{"compound": "Sr2Pd3InGe4", "space_group": "C222", "system": "antimony incorporated on the germanium sublattice (Sb_{Ge}) (site 2 of 3), substitution level 1/12", "method": "r2SCAN", "lattice constant a [Å]": 6.205, "lattice constant b [Å]": 6.233, "lattice constant c [Å]": 10.87, "mean distance from the doped site to its 4 nearest neighbours [Å]": 2.657, "change in volume per atom [%]": 1.671}